HfPd2Si2(100) surface (I4/mmm), 7.8 Å thick layer; r²SCAN; E_vac − EF: 4.70 eV
PtSiS3 (C2/m); r2SCAN+rVV10; avg. distance from Pt to its 4 NNs: 2.323 Å
Ba2LaRuO6 (P-1), Y incorporated on the Ba sublattice, on 1 of 6 sublattice sites; HSE06 (remark: not the ground state; doubtful); calculated width of the largest electronic gap close to EF: 0.708 eV
MgNiIn5 (P4/mmm), Ag incorporated on the Mg sublattice, on 1 of 4 sublattice sites; PET-OMat-S (machine-learned potential); substitution energy: 0.35 eV
Ta2Nb2As5P3 (Cm), neutral As on the Ta site (next to 4 As, 1 Nb, 4 P and 2 Ta), 36-site supercell, all Δμ = 0 relative to the elemental phases; r²SCAN; formation enthalpy: 4.58 eV
RbKAg2Te2(11-20) surface (P-3m1), 11.8 Å thick layer; HSE06; EA: 2.77 eV
Ba2Cu3O5 (C2/m), Li incorporated on the Cu sublattice (4-fold site), on 1 of 15 sublattice sites; r²SCAN; substitution energy: -1.22 eV
Sr3Ta2TiO9 (P-3m1); HSE06; density of electronic states g(E) within roughly 0.4 eV on either side of the Fermi level: 0.189 states/eV per atom; G_Hill: 100.2 GPa; isotropic Young's modulus in the Voigt–Reuss–Hill (VRH) scheme: 255.8 GPa; single-crystal elastic constant C11: 317.2 GPa; single-crystal elastic constant C12: 117.5 GPa; single-crystal elastic constant C13: 137.4 GPa
IrP2 (iridium diphosphide) (P21/c); PBEsol; calculated width of the largest electronic gap close to EF: 0.738 eV; calculated gap between the highest occupied and lowest unoccupied levels: 0.738 eV; vs lab value: optical gap = 1.0 eV (arsenopyrite, powder, 295 K, approximate, diffuse reflectance)
double perovskite Ba2MgUO6, Sr incorporated on the Ba sublattice, on 1 of 8 sublattice sites; LDA+SOC; substitution energy: 0.29 eV
In2S3 (indium sulphide) (R-3c), Ti incorporated on the In sublattice, on 1 of 16 sublattice sites; PBEsol+DMFT; largest local d moment surviving at long times in the paramagnet: 0.905 μB; largest instantaneous d-electron local moment: 1.502 μB
CoNiCu3Al5(110) surface (P4mm), 8.2 Å thick layer; r²SCAN; density of electronic states g(E) within roughly 0.2 eV on either side of the Fermi level: 0.320 states/eV per atom; spin polarisation of the electronic states near the Fermi level: 6.38 %; maximum site-projected spin moment: 1.229 μB
Sn4Bi2P(10-11) surface (R-3m), 11.0 Å thick layer; HSE06; E_vac − EF: 4.11 eV
Rb2CoO3(110) surface (Cmce), 7.8 Å thick layer; PBEsol (remark: not the ground state); magnetization M: 0.50 Bohr magnetons per atom
theta-tantalum mononitride, Cd incorporated on the Ta sublattice, on 1 of 18 sublattice sites; PBEsol; substitution energy: 5.37 eV
GeTiO4 (Pmmm); SCAN+rVV10; CBM effective mass: 0.64 m0
LaPtSb (P63mc), neutral La vacancy, 24-atom cell, from the pure elements; r²SCAN (remark: doubtful); formation enthalpy: 4.62 eV
CsRbK2OI2 (I4mm), neutral O interstitial, 35-site supercell, all Δμ = 0 relative to the elemental phases; HSE06 (remark: doubtful: it includes the strain energy of another functional's geometry); formation enthalpy: -0.91 eV
NiCo2Ge2 (P-6m2); PBEsol (remark: not the ground state; without LO-TO splitting); highest optical phonon frequency at Γ: 345 cm⁻¹
PdTe (palladium monotelluride) (R3m), neutral Pd interstitial, 30 atoms per supercell; r²SCAN; largest displacement magnitude among host-lattice atoms: 0.543 Å
MnHfAs2 (P-3m1), P incorporated on the As sublattice (next to 6 Hf), 25% P doping; PBEsol; density of electronic states g(E) within roughly 0.4 eV on either side of the Fermi level: 0.500 states/eV per atom; spin polarisation of the electronic states near the Fermi level: -5.44 %; net spin magnetization integrated over the cell: 6.222 μB; maximum site-projected spin moment: 3.042 μB
TaCu2Al (P4/mmm), neutral Al vacancy, 32 atoms per supercell; r²SCAN; average outward breathing displacement of the defect's nearest neighbours: -0.067 Å; largest displacement magnitude among host-lattice atoms: 0.076 Å
V9Ir(010) surface (C2/m), 6.3 Å thick layer; HSE06; E_vac − EF: 4.95 eV
GeS (germanium(II) sulfide) (P3m1); HSE06; calculated band-gap energy: 1.09 eV; vs lab value: GeS (phase not stated): band gap = 1.65 eV (indirect, bulk)
Au4Al3 (I4/mmm), neutral interstitial C, 35-site supercell, all Δμ = 0 relative to the elemental phases; GAM (remark: doubtful: it includes the strain energy of another functional's geometry); formation enthalpy: 5.47 eV
In2STe2 (Cm), neutral In vacancy, 35 atoms per supercell; HSE06; net spin magnetization integrated over the cell: 1 μB; maximum site-projected spin moment: 0.307 μB
RbScS2(11-20) surface (R-3m), 5.7 Å thick layer; HSE06; ionization energy: 4.66 eV
Sc4AuGa3(110) surface (P4/mmm), 11.8 Å thick layer; HSE06; calculated band-gap energy: 0.00 eV
NbWRuCo5 (Pmm2), neutral Nb vacancy, 32-atom cell; rev-vdW-DF2; density of electronic states g(E) within roughly 0.4 eV on either side of the Fermi level: 1.242 states/eV per atom
InAu7Ge2 (I4/mmm), (100) surface, 6.5 Å film; MACE-MPA-0 (machine-learned potential) (remark: doubtful: the cell's symmetry or starting geometry may have kept it from a lower structure); E_surf: 0.56 J m-2
MgTiCu4 (P4/mmm); LAK; density of electronic states g(E) within roughly 0.4 eV on either side of the Fermi level: 0.435 states/eV per atom; spin polarisation of the electronic states near the Fermi level: 15.01 %; maximum site-projected spin moment: 0.418 μB
In3Ga2AlSb6 (P2), neutral Al-on-Ga antisite, 24-atom cell, from the pure elements; PBEsol; formation enthalpy: -0.03 eV